First-principles data

DFT (r2SCAN) gives SrAuGa4 in Cmcm a volume of 20 Å³/atom.

DFT (r2SCAN) predicts that Na2LaPuO6 in P2_1/c, #14 has a volume of 14 Å³/atom.

DFT (r2SCAN) gives In2Sn5 in R-3m a volume of 27 Å³/atom.

DFT (r2SCAN) gives RaPb3F8 in I4/mmm a volume of 18 Å³/atom.